Crystal, Space group, Functional, Remark, Formation energy per atom [eV/atom]
RuSn4P4, P1, rSCAN, doubtful: it includes the strain energy of another functional's geometry, -0.17
Ag2 In1 Ti1, P4mm, r²SCAN, -, -0.04